DFT results

Calculations on AgCuSe (space group Cmcm, #63) with PBEsol yield a largest Cu–ligand distance in the first coordination shell of 2.389 Å.
With PBEsol, we obtain for Pd2Au3Cu2Si3 (space group P2/m, #10) (-1.6% [010] uniaxial strain) a largest Cu–ligand distance in the first coordination shell of 2.792 Å and an average transverse strain of 0.693 %.
Calculations on CuGaAsBr (space group I212121, #24) (-2.25% [100] uniaxial strain) with PBE yield a largest Cu–ligand distance in the first coordination shell of 2.635 Å and an average transverse strain of 0.835 %.
Calculations on Ag2CuSn (space group Pm, #6) (+1.2% (001) biaxial strain) with PBEsol yield a largest Cu–ligand distance in the first coordination shell of 3.101 Å and a lattice strain perpendicular to the (001) planes of -1.647 %.